compound & symmetry & system & functional & result \\
\hline
Ti2TaNbC3 & P21/m & 2 + 2 superlattice & r²SCAN & D(E) averaged from about 0.4 eV below to about 0.4 eV above EF 0.363 states/eV per atom \\
TiNbCu4Al2 & P4/mmm & 2 + 2 superlattice & r²SCAN & D(E) averaged from about 0.4 eV below to about 0.4 eV above EF 0.499 states/eV per atom; spin polarization around the Fermi energy 3.85 %; largest single-site spin moment (m_max) 0.732 μ_B \\
Nb6CoRh & Pm-3 & 1 + 1 superlattice & WC & D(E) averaged from about 0.4 eV below to about 0.4 eV above EF 0.988 states/eV per atom \\
CoNi3Ge2 & P4mm & - & DFT-LDA & D(E) averaged from about 0.4 eV below to about 0.4 eV above EF 0.798 states/eV per atom \\
IrGa & Pnma & - & r²SCAN & D(E) averaged from about 0.4 eV below to about 0.4 eV above EF 0.490 states/eV per atom \\
BiInP2 & R3m & - & GGA-PBEsol & D(E) averaged from about 0.4 eV below to about 0.4 eV above EF 0.423 states/eV per atom \\
La2AuZnGe2 & P-6m2 & - & r²SCAN & D(E) averaged from about 0.4 eV below to about 0.4 eV above EF 0.606 states/eV per atom \\
PdPt2NiSi2 & P3m1 & - & GGA-PBEsol & D(E) averaged from about 0.4 eV below to about 0.4 eV above EF 0.317 states/eV per atom \\